Calculated properties

| Crystal | Symmetry | Method | Remark | Mixing energy relative to La2Zr2O7 and Lu2Zr2O7 in the Fd-3m structure [meV atom⁻¹] |
|---|---|---|---|---|
| Zr2LuLaO7 | Imma | PBE | doubtful: it includes the strain energy of another functional's geometry | 8.081 |